## Ba2TaRuO6 (P4/mmm), neutral C interstitial, 30-atom cell, from the pure elements
SevenNet-0 (machine-learned potential) results
energy of formation: 2.47 eV

## triclinic MoSi₃C₄ (P1), neutral carbon-site vacancy (site 1 of 4), vs. pure elements, 32 atoms/cell
AM05 results
remark: doubtful: it includes the strain energy of another functional's geometry
energy of formation: 2.88 eV

## Ta3NbMn2 (P4/mmm)
SevenNet-l3i5 (machine-learned potential) results
E_f: -0.10 eV per atom

## Ta2Pd4AgHg2 (C2/m)
mBEEF results
remark: doubtful: it includes the strain energy of another functional's geometry
E_f: -0.09 eV per atom

## orthorhombic Ag₂AsSe₃(010) slab (Imm2), t_film = 6.0 Å
r2SCAN+D4 results
remark: doubtful
work function: 5.39 eV

## triclinic NiNa₄TeO₆ (P1̄), neutral sodium-site vacancy (site 1 of 5), vs. pure elements, 48 atoms/cell
DFT-r2SCAN results
energy of formation: 3.20 eV

## monoclinic Pt₃TeS₂Se₃ (Cm), atomically thin sheet, 1 monolayer
r2SCAN+D3(BJ) results
remark: doubtful
electron affinity χ: 4.19 eV

## In5N2P3 (Cm), (010) surface, 7.8 Å film
DFT-HSE06 results
theoretical electronic band gap: 1.61 eV

## tetragonal intermetallic Co₃Pt₄Ni (I4/mmm)
EV93 results
average DOS within approximately ±0.2 eV of the Fermi level: 1.082 states/eV per atom
spin polarisation near the Fermi level: -65.33 %
largest local spin magnetic moment μ_spin: 2.009 Bohr magnetons

## SrMoF6 (Fm-3m)
r2SCAN+rVV10 results
spin polarisation near the Fermi level: 100 %
largest local spin magnetic moment μ_spin: 1.297 Bohr magnetons

## monoclinic strontium zinc oxide (Sr₂ZnO₃) (C2/c), aluminum atom occupying a zinc lattice site, on 1 of 4 sublattice sites
r2SCAN+D3(BJ) results
substitution energy E_sub: -1.78 eV

## CuSn2SeS3 (R-3m), neutral Sn-on-S antisite, 28-atom cell, from the pure elements
mBEEF results
remark: doubtful: it includes the strain energy of another functional's geometry
energy of formation: 1.27 eV

## cubic barium lanthanum iron oxide (Ba₂LaFeO₆) (Fm3̄m)
DFT-HSE06 results
remark: not the ground state
E_f: -2.43 eV per atom

## Zr3IrRh2Zn3 (P-62m), (10-10) surface, 12.6 Å film
DFT-r2SCAN results
work function: 3.87 eV

## Si3CSn2 (Cm)
DFT-PBEsol results
Debye temperature from elastic constants: 406.3 K

## Ba3Au2Ge4 (C2/m)
optB88-vdW results
average DOS within approximately ±0.2 eV of the Fermi level: 0.557 states/eV per atom